DFT results

MnPdNi5 (space group Imm2) by PET-OMat-S (machine-learned potential) => volume 11.4 Å³ per atom